1. orthorhombic Ba1 Sn2 Te3 in Pmc21, orthorhombic, neutral barium vacancy, 24-atom simulation cell: DFT-HSE06 (remark: doubtful: the step to a band edge, which was taken from another method's bands, may not hold here) computed HOMO-LUMO gap 0.000 eV
2. A15 Ti3Pt, lutetium incorporated on the platinum sublattice, 1 out of 8: rev-vdW-DF2 (remark: doubtful: it includes the strain energy of another functional's geometry) energy of substitution 4.28 eV